Crystal & System & Functional & Remark & Result \\
\hline
glassy InGaZnO4 & In atom (bonded to 4 O and 1 H; to 5 O without the defect; 2.04 Å from the defect) at an O vacancy holding one H (charge +1; as H on metal; the missing O was bonded to 1 In and 3 Zn; nearest metals Zn at 1.9 Å, Zn at 2.0 Å, In at 2.0 Å, Zn at 2.8 Å and Zn at 3.3 Å) & LAK on r2SCAN geometries & such values missed their lab check, which had only other elements; a learned potential made the glass; includes a lasting rearrangement of the glass & QCC C_Q for In-115 214 MHz \\
a-InGaZnO (In:Ga:Zn = 2:1:1) & In atom (bonded to 5 O and 1 H; to 5 O without the defect; 2.13 Å from the defect) at interstitial H (charge -1; as H on metal; nearest metals In at 1.7 Å, In at 2.1 Å, Zn at 2.5 Å, In at 3.2 Å and In at 3.4 Å) & r2SCAN meta-GGA & such values missed their lab check, which had only other elements; a learned potential made the glass; usually not the lowest form at this charge; includes a lasting rearrangement of the glass & QCC C_Q for In-115 299 MHz; quadrupole asymmetry parameter η 0.72 \\